r²SCAN gives Al₂MnU [Cmcm, no. 63] a volume-normalized absorption cross section of a small nanosphere in water (400–700 nm) of 12 μm²/μm³ and a volume-normalized absorption cross section of a small nanosphere in water (700–1350 nm) of 4.3 μm²/μm³.
r²SCAN predicts that AlYZn [P6₃/mmc, no. 194] has a volume-normalized absorption cross section of a small nanosphere in water (400–700 nm) of 19 μm²/μm³ and a volume-normalized absorption cross section of a small nanosphere in water (700–1350 nm) of 6.6 μm²/μm³.
r2SCAN+rVV10 shifted to the HSE06 gap predicts that La₂NaPaS₆ [R3, no. 146] has a static refractive index n(0) of 2.33, an optical dielectric constant of 5.41, a 589 nm refractive index of 2.46, a long-wavelength refractive-index anisotropy of 0.033, a birefringence at a wavelength of 589 nm of 0.033 and a ν_d of 13.
r²SCAN gives Al₂CoFe₂RhTi₂ [P-4m2, no. 115] a formation energy of -0.59 eV/atom.
r2SCAN+rVV10 predicts that Rb6InAs3 [P21/m] has a number of electrons in occupied 4p states per Rb atom of 6.0, a centre of gravity of the occupied Rb 4p states with respect to the top of the valence band of -12.25 eV, a number of electrons in occupied 5s states per In atom of 1.1, a centre of gravity of the occupied In 5s states with respect to the top of the valence band of -5.46 eV, a number of electrons in occupied 5p states per In atom of 2.0 and a number of electrons in occupied 4s states per As atom of 1.7.
r²SCAN gives Ag₆Mg₅Zr [Immm, no. 71] a shortest Mg–Ag bond length of 2.87 Å and a shortest Zr–Ag bond length of 2.89 Å.
r²SCAN predicts that Ta2V3Rh [P63/mmc] has a theoretical energy band gap of 0.00 eV.
r2SCAN shifted to the HSE06 gap gives H₇Li₃Os [Cm, no. 8] a n (λ = 589 nm, E at 7° to a) of 2.03, a refractive index at 589 nm for light polarized along b of 2.05 and a refractive index at 589 nm approximately along c* of 2.09.
r²SCAN gives GaRh₄Ti₃ [Pmma, no. 51] a shortest Ti–Rh bond length of 2.60 Å and a shortest Rh–Ga bond length of 2.66 Å.
r2SCAN+rVV10 gives N₃OsRb₄ [P-1, no. 2] a shortest Os–N bond length of 1.78 Å and a shortest Rb–N bond length of 2.85 Å.
r²SCAN gives B₆ReTb₂ [Pbam, no. 55] an interband part of Im ε(ω) at a photon energy of 0.5 eV of 21, an interband part of Im ε(ω) at a photon energy of 0.75 eV of 24, an interband part of Im ε(ω) at a photon energy of 1 eV of 20, an interband part of Im ε(ω) at a photon energy of 1.25 eV of 16, an interband part of Im ε(ω) at a photon energy of 1.5 eV of 12 and an interband part of Im ε(ω) at a photon energy of 2 eV of 12.
r2SCAN+rVV10 predicts that KF·2H₂O [Pmc2₁, no. 26] has a hole effective mass along the c axis of 3.9 m_e, an effective mass of holes in the b direction of 11 m_e and an effective mass of holes in the a direction of 11 m_e.